DFT-PBEsol predicts that interstitial H in wurtzite ZnO in P63mc (charge +1) (remark: its small supercell probably lowers the symmetry; rough, as an atom is too loosely held to be harmonic) has a spring constant for stretching between hydrogen and the closest oxygen atom of 43.0 eV/Å², a spring constant for stretching between hydrogen and the closest zinc atom of 0.6 eV/Å² and a k_stretch(H–Zn) for the 2nd–4th closest Zn atoms to H of 1.0 eV/Å².